Within HSEsol, KNdGeS4 (P21) (remark: 4f levels left out) is found to have a theoretical minimum direct energy gap of 3.43 eV.

Within HSE, Tl2Hg3S4 (C2/c) is found to have a theoretical minimum direct energy gap of 2.56 eV.